Simulation summary

near-interfacial V_O defect with one Cl atom added, a-HfO2 on a-In2O3, 2.4 Å into the amorphous In2O3 from interface 1 by HSE (remark: one site in one model; a metastable level; the glass itself may hold the carrier; includes a wider rearrangement of the stack; this method missed its lab check) => +3/+2 CTL referenced to the VBM of amorphous In2O3 1.58 eV, +2/+1 CTL referenced to the VBM of amorphous In2O3 0.64 eV